DFT results

Compound; Symmetry; Case; Functional; Remark; Result
Ca2ZnN2; I4/mmm; -; GLLB-SC; -; hole mass (harmonic mean over directions) 1.233 m_e
HgZnTe2; P3m1; -; GGA-PBE; -; volume 33 Å³/atom
HfZr2SiO8; Cm; -; SCAN; doubtful: it includes the strain energy of another functional's geometry; energy of formation -3.5 eV/atom
CdZnW2O8; P2; +3% [010] uniaxial strain; DFT-LDA; -; calculated smallest direct gap 2.876 eV
Pb3HfZr2O9; Cmmm; -; GGA-PBEsol; doubtful; mean electron mass 0.29 m_e
rock-salt YSe; Fm-3m; -; GGA-PBEsol; -; energy of formation -1.9 eV/atom
NiSbTe4; P2/m; -; DFT-LDA; without LO-TO splitting; top optical phonon 190 cm-1
In2GaSc3N6; Cm; -; GGA-PBEsol; -; hole mass (harmonic mean over directions) 0.842 m_e
ScAlN2; P3m1; keeping the GaAlN2 lattice; GGA-PBE; without LO-TO splitting; top optical phonon 865 cm-1
VRuSi; F-43m; -; GGA-PBEsol; -; bulk modulus 197 GPa
Hf2Se3S; -; sheet, -0.8% uniaxial strain along a shortest lattice vector; PBE0@PBE; -; electron affinity 4.4 eV
CoNi4Pd5; P-6m2; -; PET-OMat-S (machine-learned potential); -; energy of formation 0.1 eV/atom
hcp Zr; -; +2% (10-10) biaxial strain; GGA-PBEsol; -; "density of states within about 0.2 eV of the Fermi level 1.107 states/eV per atom; mean Fermi velocity 3.261 10⁵ m/s; energy relative to the unstrained cell 8.956 meV/atom; mean in-plane stress, positive in tension 3.152 GPa"
BaPSe3; P21/c; +0.8% [001] uniaxial strain; GGA-PBE; -; "hole mass (harmonic mean over directions) 1.116 m_e; energy relative to the unstrained cell 0.187 meV/atom; uniaxial stress, positive in tension 0.263 GPa"
Al4TeSe2S; P3m1; +0.8% uniaxial strain along [1-100]; SevenNet-l3i5+D3(BJ) (machine-learned potential); -; volume 26 Å³/atom
Nb2CSi; R-3m; -; PET-OMAD-S (machine-learned potential); without LO-TO splitting; top optical phonon 644 cm-1
AgMnRhF6; P42nm; -; PBE+U; -; volume 14 Å³/atom
ZrSn2S6; -; isolated sheet, isotropic in-plane strain of -0.5%; GGA-PBE; -; ionization energy 6.6 eV
HfSSe; -; isolated sheet, isotropic in-plane strain of -0.5%; GGA-PBEsol; -; electron affinity 5.1 eV
Fe2IrNi5; I4/mmm; -; PBE+rVV10L; -; "density of states within about 0.2 eV of the Fermi level 0.868 states/eV per atom; spin polarisation near the Fermi level -36.62 %; largest spin moment on one atom 2.898 μB"
AlAsO4; P-421m; -; GGA-PBEsol; -; mean electron mass 0.34 m_e
CuAu-ordered Ga2SbAs; P-4m2; -; AM05; -; volume 26 Å³/atom
Sr2TiRuO6; P4/mmm; at 6 GPa; r²SCAN; doubtful; net moment 0.2 μB/atom
AgCu7O4; R-3m; -; GGA-PBE; -; "lattice constant a 6.142 Å; lattice constant c 15.49 Å; density 6.071 g/cm³; mean distance to the nearest neighbour 1.890 Å; shortest distance from O to its first shell of neighbours 1.835 Å; longest distance from O to its first shell of neighbours 1.905 Å"